Simulation summary

r2SCAN+rVV10 gives Sc4Ru3In (space group P4/mmm) a density of states within about 0.2 eV of the Fermi level of 0.530 states/eV per atom. optB88-vdW gives NiCu2 (space group I4/mmm) a density of states within about 0.2 eV of the Fermi level of 0.666 states/eV per atom and a mean Fermi velocity of 4.460 10⁵ m/s. HSE06 gives MnTe2 (space group P-3m1) a density of states within about 0.2 eV of the Fermi level of 0.351 states/eV per atom, a spin polarisation near the Fermi level of 66.03 % and a largest spin moment on one atom of 4.099 μB. As measured, MnTe2 (pyrite, Pa-3) has an ordered moment of 5 μB (for Mn). PBEsol gives orthorhombic TiWIrAl3 (space group Amm2, orthorhombic) a density of states within about 0.2 eV of the Fermi level of 0.574 states/eV per atom, a shear modulus (Hill average) of 77.20 GPa, a Young's modulus (Hill average) of 202.5 GPa, a Drude plasma energy (mean over directions) of 3.093 eV, a resistivity times mean free path, ρλ (mean over directions) of 18.42 10⁻¹⁶ Ω m² and a Poisson's ratio (Hill average) of 0.312. r²SCAN predicts that tetragonal TaIrRhZn (space group I-4m2, tetragonal) has a density of states within about 0.2 eV of the Fermi level of 0.271 states/eV per atom, a mean Fermi velocity of 7.453 10⁵ m/s, a Drude plasma energy (mean over directions) of 5.290 eV, a Drude plasma energy (in the basal plane) of 2.705 eV, a Drude plasma energy (along c) of 8.326 eV and a resistivity times mean free path, ρλ (mean over directions) of 13.69 10⁻¹⁶ Ω m². LDA predicts that cubic VIr (space group Pm-3m, cubic) has a density of states within about 0.2 eV of the Fermi level of 2.018 states/eV per atom, a mean Fermi velocity of 2.858 10⁵ m/s, a spin polarisation near the Fermi level of 13.16 % and a largest spin moment on one atom of 0.689 μB. LDA+SOC gives rhombohedral Ti3Mg2 (space group R-3m, rhombohedral) (biaxial ε_∥ = -0.8%, (0001) plane) a density of states within about 0.2 eV of the Fermi level of 1.546 states/eV per atom, a largest spin moment on one atom of 0.630 μB and a largest orbital moment on one atom, in size of 0.013 μB. HSE06 gives hexagonal MgC2 (space group P6/mmm, hexagonal) (at the lattice parameters of MgB2) a density of states within about 0.2 eV of the Fermi level of 0.323 states/eV per atom and a mean Fermi velocity of 9.651 10⁵ m/s. r²SCAN gives Au2SnSb (space group R-3m) a density of states within about 0.2 eV of the Fermi level of 0.450 states/eV per atom and a mean Fermi velocity of 10.34 10⁵ m/s. r²SCAN gives Au2CrO2 (space group P-3m1) (+0.5% biaxial strain in the (0001) plane) (remark: doubtful) a density of states within about 0.2 eV of the Fermi level of 0.358 states/eV per atom. PBEsol gives La2GeSi (space group Pmc21) a density of states within about 0.2 eV of the Fermi level of 0.882 states/eV per atom, a shear modulus (Hill average) of 41.43 GPa, a Young's modulus (Hill average) of 104.3 GPa, a Poisson's ratio (Hill average) of 0.258, a longitudinal speed of sound in a polycrystal of 4.528 km/s and a transverse speed of sound in a polycrystal of 2.584 km/s. r²SCAN gives hexagonal LuCuGe (space group P6_3/mmc, hexagonal) a density of states within about 0.2 eV of the Fermi level of 0.265 states/eV per atom. r2SCAN+D3(BJ) predicts that tetragonal WRu4Al3 (space group I4/mmm, tetragonal) ([100] axis strained uniaxially by -2.25%) has a density of states within about 0.2 eV of the Fermi level of 0.283 states/eV per atom and a uniaxial stress, positive in tension of -8.438 GPa. GAM predicts that tetragonal CaAu4ZnIn (space group I-4m2, tetragonal) has a density of states within about 0.2 eV of the Fermi level of 0.384 states/eV per atom. r²SCAN predicts that orthorhombic Cu2GeS2Se (space group Imm2, orthorhombic) has a density of states within about 0.2 eV of the Fermi level of 0.039 states/eV per atom. PBEsol predicts that orthorhombic TaPd2 (space group Cmcm, orthorhombic) ((001) biaxial strain, ε_∥ = +1.6%, ε_⊥ = 0) has a density of states within about 0.2 eV of the Fermi level of 0.627 states/eV per atom, an energy relative to the unstrained cell of 13.27 meV/atom and a mean in-plane stress, positive in tension of 8.045 GPa.